First-principles data

HSE06 run on monoclinic K₃AlSe₃ in P2₁/c finished: calculated bandgap = 3.52 eV
an optimally tuned hybrid run on tetragonal Li₄OCl₂ in I4/mmm finished: calculated bandgap = 8.29 eV
HSE06 run on monoclinic LuWO₄ in P2/c finished: calculated bandgap = 1.57 eV
an optimally tuned hybrid with spin-orbit coupling run on BaGe4O9 in P321 finished: calculated bandgap = 6.41 eV
GW (G₀W₀@r²SCAN) run on ZnAlSbTe in R3m, start: r²SCAN finished: calculated bandgap = 2.29 eV
r2SCAN run on triclinic Ga₂GeO₅ in P-1 finished: calculated bandgap = 3.44 eV
r2SCAN run on orthorhombic YPdSi in Pmmn finished: calculated bandgap = 0.00 eV
r²SCAN+rVV10 run on monoclinic As₂Te₂S in P2₁/c finished: calculated bandgap = 1.15 eV
r²SCANh run on monoclinic Lu₇InTa₈O₃₂ in C2 finished: calculated bandgap = 5.60 eV
HSE06 run on monoclinic LuTa₃O₉ in P2₁/m finished: calculated bandgap = 4.11 eV
r²SCANh run on tetragonal Cd₈Sn₄Ge₃SiP₁₆ in I-4 finished: calculated bandgap = 1.66 eV
HSE06 run on orthorhombic Sr₂CdBi₂ in Cmc2₁ (remark: without spin-orbit coupling) finished: calculated bandgap = 0.47 eV